{"formula": "LiLaC₂O₆", "sg": "No. 15", "xc": "r²SCAN+rVV10", "formation energy [eV per atom]": -2.38}